Computed values

Task: estimate the r2SCAN molecular dynamics result for the N knock-on in gallium nitride in No. 186 (wurtzite structure, bonded to 4 Ga, 192-atom cell at 0 K, kicked about 3° off [000-1], 3° from pointing at a bonded neighbour, on a line that passes 0.1 Å from the Ga atom 1.9 Å ahead) (remark: not checked against measurements; the pseudopotentials are a few % off in the closest collision).
Answer: minimum recoil energy to leave any persistent lattice defect 70.8 eV and threshold displacement energy for Frenkel pair formation (not necessarily involving the struck atom) 70.8 eV